* SiBrCl₃* dissociation into SiCl₃* and Br* on the Si-terminated C49-TiSi₂(021) surface (a < c < b): rev-vdW-DF2 (remark: this method missed its lab check; the saddle is mainly another motion than the bond's breaking) activation energy from the adsorbed reactant 0.50 eV, transition-state level on the energy profile, with the gas-phase reactant as zero 0.12 eV
* CHCHCHCHCH* ⟶ CHCHCCHCH* + H* at the Ni-terminated (100) facet of δ-phase Ni₂Si (lattice constants b < a < c): rev-vdW-DF2 (remark: this method missed its lab check) activation energy from the adsorbed reactant 0.86 eV
* surface reaction MoF₃_ads → MoF₂_ads + F_ads on single-crystal Mo(111): RPBE//rev-vdW-DF2 activation energy from the adsorbed reactant 0.10 eV
* the reaction CH2NH* → CH2* + NH* on Si-terminated NiSi2(111): RPBE//rev-vdW-DF2 activation energy from the adsorbed reactant 1.61 eV, transition-state level on the energy profile, with the gas-phase reactant as zero 0.82 eV
* the reaction CH3C(CH2)CH2* → CH3C(CH)CH2* + H* on Al/Ni-terminated NiAl(110): RPBE//rev-vdW-DF2 activation energy from the adsorbed reactant 1.10 eV
* dissociation of adsorbed SiF into adsorbed F and Si on Rh(211): rev-vdW-DF2 (remark: this method missed its lab check) activation energy from the adsorbed reactant 1.75 eV
* the reaction CH3C(CH)CH3* → CH3C(C)CH3* + H* on Ru(10-15): RPBE//rev-vdW-DF2 activation energy from the adsorbed reactant 0.32 eV
* SiHCl* -> SiCl* + H* on RhSi(011) with the MnP structure, Si-terminated, in the b < a < c setting: RPBE//rev-vdW-DF2 activation energy from the adsorbed reactant 0.35 eV
* the reaction CH3CH* → CH3* + CH* on Ir(111): RPBE//rev-vdW-DF2 activation energy from the adsorbed reactant 0.97 eV
* Nb(CH₃)₃Cl₂(a) → Nb(CH₂)(CH₃)₂Cl₂(a) + H(a) on the Si-terminated (101̄2) face of NbSi₂: rev-vdW-DF2 (remark: this method missed its lab check; the barrier may be too low, as DFT didn't follow the whole path) activation energy from the adsorbed reactant 0.49 eV, transition-state level on the energy profile, with the gas-phase reactant as zero -1.23 eV
* reaction EtCpH* → (EtCp)* + H* on Ni/Si-terminated NiSi(010) (axes b < a < c), EtCpH: 1-ethylcyclopentadiene: optB88-vdW//rev-vdW-DF2 (remark: the same calculation in rev-vdW-DF2 missed its lab check) activation energy from the adsorbed reactant 0.96 eV, transition-state level on the energy profile, with the gas-phase reactant as zero -1.42 eV
* the reaction Co(PF3)4* → Co(PF3)3* + PF3* on Al/Co-terminated CoAl(110): r²SCAN+rVV10//rev-vdW-DF2 (remark: the same calculation in rev-vdW-DF2 missed its lab check; the energy of spin polarization is rev-vdW-DF2's; the slab's lower magnetic state isn't used) activation energy from the adsorbed reactant 0.39 eV
* reaction cyclo[CH2CH2CHCHCH]* → CpH* + H* on Si-terminated IrSi(011) (axes b < a < c): optB88-vdW//rev-vdW-DF2 (remark: the same calculation in rev-vdW-DF2 missed its lab check) activation energy from the adsorbed reactant 1.23 eV
* reaction Mo(Cp)* → Mo(cyclo[CCHCHCHCH])* + H* on Si-terminated hexagonal MoSi2(10-11): RPBE//rev-vdW-DF2 activation energy from the adsorbed reactant 1.81 eV
* the reaction Pt(MeCp)(CH3)* → Pt(CH3)* + (MeCp)* on Si-terminated PtSi(011) (axes b < a < c): RPBE//rev-vdW-DF2 (remark: the saddle has no imaginary mode on a rigid slab) activation energy from the adsorbed reactant 0.17 eV
* reaction Cu(CH3N(CH3)CH2CH(CH2)O)(dmap)* → Cu(dmap)* + CH3N(CH3)CH2CH(CH2)O* on Al-terminated θ-CuAl2(001), dmap: 1-dimethylamino-2-propoxide: rev-vdW-DF2 (remark: this method missed its lab check; a bond is so stretched that an adsorbate may be little more than its pieces; the barrier may be too low, as DFT didn't follow the whole path) activation energy from the adsorbed reactant 0.16 eV
* Al(N(CH₃)₂)3F* → Al(N(CH₃)₂)2F* + N(CH₃)₂* on the Al/Rh-terminated RhAl(110) surface: r²SCAN+rVV10//rev-vdW-DF2 (remark: the same calculation in rev-vdW-DF2 missed its lab check; DFT didn't follow the whole path) activation energy from the adsorbed reactant 0.53 eV
* reaction Ru(acac)2(CO)2* → Ru(acac)(CO)2* + acac* on Ru/Si-terminated CsCl-type RuSi(110), acac: acetylacetonate: optB88-vdW//rev-vdW-DF2 (remark: the same calculation in rev-vdW-DF2 missed its lab check; DFT didn't follow the whole path) activation energy from the adsorbed reactant 0.82 eV, transition-state level on the energy profile, with the gas-phase reactant as zero -0.25 eV
* the reaction CH3NCHCH* → CH3NCHC* + H* on Co/Si-terminated CoSi(100): rev-vdW-DF2 (remark: this method missed its lab check; the barrier may be too low, as DFT didn't follow the whole path) activation energy from the adsorbed reactant 0.60 eV
* CH₃N(a) → CH₃(a) + N(a) on the Al-terminated (110) face of Al₃Ti: r²SCAN+rVV10//rev-vdW-DF2 (remark: the same calculation in rev-vdW-DF2 missed its lab check) activation energy from the adsorbed reactant 1.95 eV
* CH₂CHCHC(a) → CHCHCHC(a) + H(a) on the Si-terminated (111) face of CoSi₂: optB88-vdW//rev-vdW-DF2 (remark: the same calculation in rev-vdW-DF2 missed its lab check) activation energy from the adsorbed reactant 0.61 eV
* the reaction SiHN(C(CH3)(NCH(CH3)2))(CH(CH3)2)* → iPr-amd* + SiH* on Co(0001), iPr-amd: N,N'-diisopropylacetamidinate: r²SCAN+rVV10//rev-vdW-DF2 (remark: the same calculation in rev-vdW-DF2 missed its lab check; its magnetic state may differ from rev-vdW-DF2's) activation energy from the adsorbed reactant 0.34 eV
* elementary step Al(CH₃)F₂* + * → AlF₂* + CH₃* on Al-terminated Al₃Ta(110): r²SCAN+rVV10//rev-vdW-DF2 (remark: the same calculation in rev-vdW-DF2 missed its lab check) activation energy from the adsorbed reactant 1.04 eV, transition-state level on the energy profile, with the gas-phase reactant as zero -1.33 eV
* Ir(CO)₃(ads) → Ir(CO)₂(ads) + CO(ads) on mixed-terminated (Al/Ir) IrAl(110): r²SCAN+rVV10//rev-vdW-DF2 (remark: the same calculation in rev-vdW-DF2 missed its lab check) activation energy from the adsorbed reactant 0.09 eV